Simulation summary

Formula & System & Method & Quadrupole coupling eQVzz/h of ⁹¹Zr [MHz] & Net spin on the atom (in its Voronoi cell) [electrons] \\
\hline
monoclinic ZrO$_{2}$ & defect pair of a gallium substitutional on zirconium and a nitrogen substitutional on oxygen, charge +3, spin 1/2, on the O site with 3 Zr at a mean 2.09 Å, about C1 symmetry, nucleus: Zr with 6 O at 2.00 to 2.29 Å and 1 N at 2.79 Å, 2.79 Å from the atom with the most spin & PBEsol on HSE06 geometries & 56.2 & 0.025 \\